Calculated properties

B3LYP predicts that orthorhombic PdTeS (Pca2_1) has a calculated E_gap of 0.0 eV.
DFT-PBEsol gives the (010) surface of Mg3ZnO4 (C2/m) (4.5 Å film) a mean nearest-neighbour distance of 2.027 Å, a slab thickness d between the centres of the outermost atoms of 2.938 Å and a minimum atomic pair distance r_min of 1.980 Å.
DFT-PBE gives a P_O center (next to 3 Cd and 1 Zn) in rhombohedral CdZnO2 (R3m) (1 in every 14 substituted) a cell parameter a of 3.442 Å, a lattice parameter c of 17.64 Å, an avg. dopant–NN distance (4 neighbors) of 2.417 Å and a relative change in volume per atom of 3.272 %.
PET-MAD-S 1.6+D3(BJ) (machine-learned potential) gives monoclinic SnPtS2Se2 (C2/m) (remark: without LO-TO splitting) a highest phonon wavenumber at q = 0 (without LO–TO splitting) of 322 cm⁻¹.